First-principles data

bare CoSi2(111) slab with a Si-Co-Si top trilayer, reaction MoO2Cl2 → MoO2Cl* + Cl* at a full inhibitor layer of (dimethylamino)trimethylsilane (bound by SiMe3(NMe2) → SiC5H14N* + H*; 2.7 per nm²), 1.10 nm² slab cell, gas phase at 10 Pa | transition-state theory on r2SCAN+rVV10 (remark: not checked against measurements; from a constrained structure, not a true saddle; the inhibitors move aside, over an unknown barrier; the top may be a constrained point on the way into the layer; with estimated vibrations) | Arrhenius activation energy of the reaction from the adsorbed state (400 °C) 0.36 eV | log10 of the prefactor of the reaction from the adsorbed state in s⁻¹ (400 °C) 10.7 | log10 of the rate constant of the reaction from the adsorbed state in s⁻¹ (400 °C) 8.1 | log10 of the reverse rate constant in s⁻¹ (400 °C) 0.6 | log10 of the forward rate per site in s⁻¹, ignoring the reverse reaction (400 °C) -1.7